DFT results

wurtzite AlN (P63mc), Y on Al's site next to Zn on Al's site, charge +1, spin 1, about C1 symmetry, nucleus: Al with 4 N at 1.85 to 1.88 Å, 1.87 Å from the atom with the most spin by hybrid DFT (HSE06) => quadrupole coupling eQVzz/h of ²⁷Al -5.13 MHz, field-gradient asymmetry η 0.86, net spin on the atom (in its Voronoi cell) -0.004 electrons, net s spin on the atom (in its PAW sphere) -0.003 electrons, net p spin on the atom (in its PAW sphere) -0.005 electrons, net d spin on the atom (in its PAW sphere) 0.003 electrons
alpha-alumina, F-Hf pair (F_O–Hf_Al), charge +1, spin 1/2, about C1 symmetry, nucleus: Al with 6 O at 1.81 to 1.99 Å, 3.55 Å from the atom with the most spin by hybrid DFT (HSE06) => quadrupole coupling eQVzz/h of ²⁷Al -4.60 MHz, field-gradient asymmetry η 0.39, net spin on the atom (in its Voronoi cell) 0.005 electrons, net s spin on the atom (in its PAW sphere) 0.002 electrons, net p spin on the atom (in its PAW sphere) 0.002 electrons, net d spin on the atom (in its PAW sphere) 0.001 electrons